DFT results

Q: What does DD-RSH-CAM, with the vacuum from r2SCAN+rVV10 give for the (001) surface of Nb6Mo3O18(SeO3)4(SeO4)2 [C2]?
A: The DD-RSH-CAM ionization potential is 11.07 eV and the DD-RSH-CAM electron affinity is 5.57 eV.